DFT-PBE gives Sc₅Pt₂ (space group No. 15) a total magnetic moment per atom of 0.00 μ_B/atom.
DFT (r2SCAN) predicts that MgTa₂C (space group No. 194) has a total magnetic moment per atom of 0.00 μ_B/atom.
DFT (r2SCAN) predicts that CsGaO₂ (space group No. 15) has a total magnetic moment per atom of 0.00 μ_B/atom.
DFT (r2SCAN) predicts that DyScOS2 (space group P4/nmm) (remark: 4f moments left out) has a total magnetic moment per atom of 0.00 μ_B/atom.
DFT (r2SCAN) predicts that K₂OSeCl₄ (space group No. 99) has a total magnetic moment per atom of 0.00 μ_B/atom.
DFT (r2SCAN) gives Li₂LuIr (space group No. 216) a total magnetic moment per atom of 0.00 μ_B/atom.
r2SCAN+rVV10 gives KAlHF₃ (space group No. 100) a total magnetic moment per atom of 0.00 μ_B/atom.
r2SCAN+rVV10 gives TlBaLaCl₆ (space group No. 174) a total magnetic moment per atom of 0.00 μ_B/atom.
DFT (r2SCAN) gives Cu2ZnSiSe4 (space group Pmn21) a total magnetic moment per atom of 0.00 μ_B/atom.
r2SCAN+rVV10 gives Na₂IrC (space group No. 164) a total magnetic moment per atom of 0.00 μ_B/atom.
r2SCAN+rVV10 gives Na3As-type Rb₃Sb a total magnetic moment per atom of 0.00 μ_B/atom.
r2SCAN+rVV10 predicts that Ca₇Tl₂N₂Te (space group No. 65) has a total magnetic moment per atom of 0.00 μ_B/atom.
r2SCAN+rVV10 predicts that CsCl-type CsF (space group Pm-3m) has a total magnetic moment per atom of 0.00 μ_B/atom.
r2SCAN+rVV10 predicts that YSbSe (space group No. 129) has a total magnetic moment per atom of 0.00 μ_B/atom.
r2SCAN+rVV10 predicts that Ga2Se3 (space group I-4m2) has a total magnetic moment per atom of 0.00 μ_B/atom.
DFT (r2SCAN) gives CsBrF₆ (space group No. 148) a total magnetic moment per atom of 0.00 μ_B/atom.